Simulation summary

crystal  space group  case  functional  remark  net magnetic moment μ [μ_B/atom]
Zr2FeSe2S2  Cm  +1% biaxial strain in the (001) plane  LDA  -  0.29
trigonal Tl2In2Cr2O7  P-3m1  -  r2SCAN  -  0.16
orthorhombic TiFeH2  Cmmm  initially P2/m  PBE  not the ground state  0.09
monoclinic Mo3FeN4  P2/m  +3% [010] uniaxial strain  PBE  -  0.31